Ta₅CuS (space group F-43m, #216)
functional: r2SCAN
Ta 5d electron count per atom (filled states): 4.1
DOS-weighted average of E − EF over occupied Ta 5d states: -2.36 eV
Cu 3d electron count per atom (filled states): 9.6
DOS-weighted average of E − EF over occupied Cu 3d states: -3.56 eV
S 3p electron count per atom (filled states): 4.3
DOS-weighted average of E − EF over occupied S 3p states: -6.91 eV

Hf₃Cu₂ (space group I4/mmm, #139)
functional: r2SCAN
avg. Im ε_inter for λ from 800 to 2500 nm: 39

BaRuO₄Br (space group C2/m, #12)
functional: r2SCAN
ΔE to next VB (same spin): 0.00 eV

Y3PdAl3 (space group C2/m)
functional: r2SCAN
mean atomic volume: 23.1 Å³ per atom

Mg2CdIO6 (space group R3)
functional: r2SCAN
heat of formation: -1.55 eV atom⁻¹

Rb2CoMnS4 (space group Fddd)
functional: r2SCAN+rVV10
Vzz(Rb): 1.90 ×10²¹ V/m²
EFG asymmetry parameter η at the Rb site: 0.96
size of the Rb NMR quadrupolar coupling CQ: 6.13 MHz
frequency of the uppermost Rb NQR line: 3.50 MHz
Vzz(Co): -4.90 ×10²¹ V/m²
EFG asymmetry parameter η at the Co site: 0.03

GdTiO3Cl (space group C2/m)
functional: r2SCAN
single-crystal elastic constant C11: 184 GPa
single-crystal elastic constant C12: 80.3 GPa
single-crystal elastic constant C13: 68.0 GPa
single-crystal elastic constant C22: 203 GPa
single-crystal elastic constant C23: 55.9 GPa
single-crystal elastic constant C33: 124 GPa

LaIrCuSi₂ (space group I-4m2, #119)
functional: r2SCAN
lightness (L*): 72
CIE 1976 a* coordinate: 0.00
b* value: 8
chroma C*: 8

EuPdP (space group P6₃/mmc, #194)
functional: r2SCAN
ε′(633 nm): 1.5
ε2 at 633 nm: 10

Y3Ni2Cu9 (space group Immm)
functional: r2SCAN
spectral reflectance R(λ) at 450 nm: 55 %
spectral reflectance R(λ) at 550 nm: 58 %
spectral reflectance R(λ) at 633 nm: 64 %
spectral reflectance R(λ) at 650 nm: 64 %

CuAl₃As₂Se₂ (space group P-4m2, #115)
functional: r2SCAN
shortest Cu–Se distance: 2.42 Å
shortest Al–Se distance: 2.43 Å
shortest Al–As distance: 2.44 Å

Hf₄NSe₅ (space group C2/m, #12)
functional: r2SCAN
volume-normalised absorption cross-section of a small spherical particle in water over 400–700 nm: 15 μm²/μm³
volume-normalised absorption cross-section of a small spherical particle in water over 700–1350 nm: 5.6 μm²/μm³